{"compound": "olivine LiMnPO4", "system": "+2.4% equibiaxial strain in (001), other strain components zero", "method": "PBE", "m_h* (harmonic average over directions) [m₀]": 3.146, "maximum site-projected spin moment [μ_B]": 4.538, "strain energy E_s [meV/atom]": 6.986, "average in-plane normal stress (+ tensile, − compressive) [GPa]": 4.526, "observed": "unstrained LiMnPO4 (olivine, Pnma): ordered moment = 5.2 μB (for Mn, neutron diffraction)"}
{"compound": "CoPSe3", "space_group": "R-3", "method": "LDA", "remark": "doubtful: the average over energy may be far from the value at the Fermi level itself, and can even change the other way", "near-Fermi-level density of states (DOS, window half-width ≈ 0.2 eV) [states/eV per atom]": 0.241}